First-principles data

Compound & Space group & Theory & Plasma frequency ωp [eV] & RMS Fermi velocity [×10⁵ m/s] & Resistivity–mean free path product (ρλ) [×10⁻¹⁶ Ω m²] & min. plasma freq. [eV] & ħω_p (max) [eV] & ρ0λ along the best axis [×10⁻¹⁶ Ω m²] \\
\hline
barium magnesium platinum silicide (BaMgPt2Si2) & P-3m1, No. 164 & DFT-r2SCAN & 5.30 & 7.28 & 14.0 & 1.08 & 6.44 & 9.56 \\
Ti2Pd3Au3 intermetallic & R32, No. 155 & DFT-r2SCAN & 3.78 & 4.69 & 17.4 & 3.77 & 3.80 & 17.2 \\
sodium copper platinum oxide (NaCuPtO4) & C2/m, No. 12 & r2SCAN+U & 1.40 & 1.90 & 54.2 & 0.04 & 2.38 & 19.6 \\
CeZn2Ga2 intermetallic & I4/mmm, No. 139 & DFT-r2SCAN & 4.50 & 6.08 & 15.6 & 4.00 & 4.74 & 14.8 \\